| Formula | Symmetry | Case | Method | Remark | Result |
|---|---|---|---|---|---|
| Fe$_3$Ge$_2$ | R$\bar{3}$m | - | r²SCAN | without LO-TO splitting | top zone-centre optical mode 316 cm^-1 |
| InAl$_2$N$_3$ | Cc | - | r²SCAN | - | root-mean-square displacement of indium atoms along a at 298 K 0.063 Å; √⟨u_b²⟩ of In at 298 K 0.062 Å; 298 K rms displacement ⟨u_c²⟩^(1/2) of indium atoms 0.064 Å; root-mean-square displacement of aluminum atoms along a at 298 K 0.059 Å; √⟨u_b²⟩ of Al at 298 K 0.058 Å; 298 K rms displacement ⟨u_c²⟩^(1/2) of aluminum atoms 0.060 Å |
| NaCl-type strontia | - | holes | PBEsol on HSE06 bands + spin-orbit coupling | The power factor isn't converged with the carriers' mesh of wavevectors | DOS effective mass including valley degeneracy at room temperature 3.1 mₑ; effective density of states (300 K) 14 ×10¹⁹ per cm³; modelled thermopower at room temperature for a carrier density of 1 × 10¹⁸ cm⁻³ 620 μV K⁻¹; modeled maximum power factor at room temperature 7.4 μW/(cm K²); ion-clamped dielectric constant 3.40; low-frequency dielectric constant ε(0) 20.9 |
| Ca3ZnGe5O14 | P321 | - | r²SCAN | signs depend on the cell's orientation | SHG coefficient d$_{11}$ -1.55 pm/V |
| PdGeO$_4$ | C2/m | holes | HSE06 + spin-orbit coupling | - | S at carrier concentration 1e+18 cm⁻³ and T = 300 K 692 μV K⁻¹; S at carrier concentration 1e+19 cm⁻³ and T = 300 K 494 μV K⁻¹; S at carrier concentration 1e+20 cm⁻³ and T = 300 K 300 μV K⁻¹; S at carrier concentration 1e+21 cm⁻³ and T = 300 K 128 μV K⁻¹ |
| cadmium(II) oxide | P3m1 | - | r²SCAN + spin-orbit coupling | The undoped crystal's own electrons and holes change the coefficient by 10 μV/K or more up to 10¹⁹ per cm³ at 300 K, up to 10²⁰ at 600 K and up to 10²⁰ at 900 K, and the second set's often at heavier doping and lower temperature too. Those values, of which some even have their sign reversed, hang on the gap, and on giving electrons and holes the same relaxation time. r2SCAN usually makes a gap too narrow. HSE06 gives these bands a gap of 1.04 eV | intrinsic carrier conc. (T = 300 K) 5.2e+17 cm⁻³; intrinsic carrier conc. (T = 600 K) 4.8e+18 cm⁻³; intrinsic carrier conc. (T = 900 K) 1.5e+19 cm⁻³ |
| SrGe2F6 | C2/c | - | r²SCAN | - | phonon free energy F$_{ph}$(50 K) 41 meV atom⁻¹; phonon free energy F$_{ph}$(100 K) 36 meV atom⁻¹; phonon free energy F$_{ph}$(200 K) 17 meV atom⁻¹; phonon free energy F$_{ph}$(298 K) -11 meV atom⁻¹; phonon free energy F$_{ph}$(600 K) -140 meV atom⁻¹; phonon free energy F$_{ph}$(1000 K) -368 meV atom⁻¹ |
| Nb$_2$Co$_2$InSb | I$\bar{4}$2d | - | r²SCAN | - | largest linear electro-optic coefficient 1.86 pm/V; (n³r)_max 201 pm/V; maximum n³r/ε with ε along the applied field 5.71 pm/V |